We ran harmonic transition-state theory on optB88-vdW//rev-vdW-DF2 on SiBr$_{3}$* dissociation to SiBr$_{2}$* + Br* at the (110) surface of molybdenum (remark: the same calculation in rev-vdW-DF2 missed its lab check on barriers; the saddle is mainly another motion than the bond's breaking; further bonds break past the saddle) and found that its log10(k$_{f}$/s⁻¹) at 200 °C is 11.9, its log10(k$_{f}$/s⁻¹) at 300 °C is 12.0, its log10(k$_{f}$/s⁻¹) at 400 °C is 12.0 and its log10 of the reverse reaction rate per site in s⁻¹ at unit coverages and 300 °C is -3.7.

We ran optB88-vdW//r²SCAN+rVV10 on the reaction O-H* + Hf(NMe2)4 → O-Hf(NMe2)3* + HNMe2 (Hf(NMe2)4 = tetrakis(dimethylamido)hafnium) at a full inhibitor layer of acetic acid (bound by AcOH + OH* → C2H3O2* + H2O; 5.4 per nm²), less one molecule per cell, on amorphous Al2O3 with 7.2 OH per nm² (1.11 nm² cell) (remark: not checked against measurements; one patch of a glass that a learned potential made; the reference layer relaxed to a lower form; the slab has a lower form) and found that its reaction energy from the separated reactants to the separated products is -0.01 eV.

We ran transition-state theory on rev-vdW-DF2//r²SCAN+rVV10 on the reaction O-[C4H12NSi]* + CoCp2 → O-Co(C5H5)* + [C4H12NSi]C5H5 (CoCp2 = bis(cyclopentadienyl)cobalt) at a full inhibitor layer of bis(dimethylamino)dimethylsilane (bound by SiMe2(NMe2)2 + H* → SiC4H12N* + C2H7N; 0.7 per nm²) on methylated a-SiO$_{2}$ slab modeling SiOCH, bearing 2.8 Si-CH$_{3}$ groups and 1.4 OH groups per nm² (1.45 nm² cell, gas at 10 Pa) (remark: not checked against measurements; from a constrained structure, not a true saddle; one patch of a glass that a learned potential made; the slab may have a lower form; with estimated vibrations) and found that its log10 of the rate constant from the adsorbed state in s⁻¹ at 250 °C is -30.3.

When acetone adsorbed on Si(100)-(2×1), with one Cl on each dimer atom (coverage 0.85 per nm², intact) is calculated with rev-vdW-DF2//r²SCAN+rVV10 (remark: not checked against measurements; at best metastable, as a reacted form is lower in r2SCAN+rVV10), the adsorbate binding energy E$_{b}$ (more negative = stronger binding) is -0.24 eV.

When an O atom (bonded to H and C, and to Hf of the surface) of intact adsorbed CF3COOH on amorphous HfO2 with 6.7 OH per nm² (coverage 0.84 per nm²) is calculated with HSE06 ΔSCF on r²SCAN+rVV10 geometries (remark: its lab check passed, but had no case like this; one small patch, and a learned potential made the glass; at best metastable, as a reacted form is lower; a bond of the surface opens), the O 1s core ionization energy (relative to the vacuum level of the surface with no adsorbate, calibrated using one experimental peak) is 537.66 eV and the XPS chemical shift of O 1s from the substrate component is 3.31 eV.

We ran r²SCAN on an O atom (bonded to 2 In and 1 Ga; 3.87 Å from the defect) at an O vacancy holding two H (charge +2; as one H on metal and a hydroxyl; the missing O was bonded to 1 Ga and 2 Zn; nearest metals Ga at 1.8 Å, Zn at 2.5 Å, Zn at 2.8 Å, In at 3.1 Å and Ga at 3.7 Å) in low-density amorphous InGaZnO$_{4}$ (4.75 g/cm³) (remark: such values missed their lab check; a learned potential made the glass) and found that its ¹⁷O quadrupolar coupling constant C_Q is -4.38 MHz and its asymmetry parameter of the nuclear quadrupole interaction is 0.87.

We ran r²SCAN + Landauer transport on the L12 Al3Sc(111) / 8.1 F atoms per nm² / L12 Al3Sc(111) junction (listed from the bottom up, close-packed rows parallel, the two leads twinned) (remark: this method missed its lab check on sharp joins of pure metals; an idealized interface; a lower structure may exist) and found that its RA is 2.67 fΩ m², its mean electron reflection probability is 59.0 % and its Landauer G/A is 0.2212 ×10¹⁵ S/m².

We ran ωB97M-V/SMD//B3LYP-D4 on the second transition state in the aqueous cleavage of the Al-F bond of [AlF(H2O)4-F]⁺ by F⁻ (3 further explicit waters, etchant at 1 mol/L, a path on which the metal first binds the new group; at this point: Al-F breaks) and found that its Wiberg index of the scissile Al–F bond to the leaving group is 0.11, its partial charge on the central Al from IAO population analysis is 1.56 e and its leaving-fluorine IAO charge is -0.65 e.

We ran LAK on r²SCAN geometries on an In atom (bonded to 6 O at 2.14 to 2.40 Å) in amorphous In-Zn oxide (In:Zn = 1:3) (defect-free, quenched sample 2) (remark: such values missed their lab check, which had only other elements; a learned potential made the glass) and found that its ¹¹⁵In quadrupolar coupling constant C_Q is 134 MHz.

When an isolated pair of neutral Kr and La atoms (lowest electronic state found, head-on collision, by centre-of-mass energy) is calculated with scalar-relativistic r²SCAN (remark: not checked against measurements; r2SCAN's free La atom has a configuration that isn't the lowest in CCSD(T)), the distance of closest approach r$_{0}$ at E = 1 eV is 2.584 Å, the distance of closest approach r$_{0}$ at E = 3 eV is 2.292 Å, the distance of closest approach r$_{0}$ at E = 10 eV is 1.936 Å, the distance of closest approach r$_{0}$ at E = 30 eV is 1.609 Å and the distance of closest approach r$_{0}$ at E = 100 eV is 1.261 Å.

When an isolated AlN(0001) slab of 6 cation planes built from the P6_3mc wurtzite phase (2×2 cell, with 2 × (NH2⁻ added on the positive face and H⁺ added on the negative face) per 33 Å² cell) is calculated with r²SCAN+rVV10 (remark: not checked against measurements; unsure, as the film's gap is nearly or fully closed in r2SCAN+rVV10; sensitive to the arrangement of H), the difference in vacuum energy level, positively poled face minus negatively poled face is -3.63 eV.

We ran rev-vdW-DF2 on the reaction RuF5* + Al* → RuF4* + AlF* on Ru(0001) (remark: this method puts whole depositions too far uphill) and found that its energy change of the surface reaction, each species adsorbed on its own is -1.99 eV.